Task: estimate the r2SCAN+U result for TiNiF<sub>6</sub> (space group #148).
Answer: mean electron effective mass 32.00 m_e

Task: estimate the r2SCAN result for Cu<sub>2</sub>CaSrH<sub>6</sub> (space group #15).
Answer: quadrupole coupling size (Ca) 2.01 MHz, highest NQR line (Ca) 0.394 MHz, field gradient Vzz (Cu) -4.96 ×10²¹ V/m², field gradient's asymmetry (Cu) 0.87, quadrupole coupling size (Cu) 26.4 MHz and highest NQR line (Cu) 14.8 MHz

Task: estimate the r2SCAN result for Al<sub>3</sub>Pt<sub>4</sub>Sr<sub>2</sub> (space group #64).
Answer: mean Bader charge (Sr) 1.36 e, mean Bader charge (Pt) -2.02 e and mean Bader charge (Al) 1.79 e

Task: estimate the r2SCAN+U result for Ag<sub>2</sub>NiB<sub>2</sub>O<sub>6</sub> (space group #12).
Answer: field gradient Vzz (Ag) -5.84 ×10²¹ V/m², field gradient's asymmetry (Ag) 0.09, field gradient Vzz (Ni) 0.99 ×10²¹ V/m², field gradient's asymmetry (Ni) 0.91, quadrupole coupling size (Ni) 3.89 MHz and highest NQR line (Ni) 2.20 MHz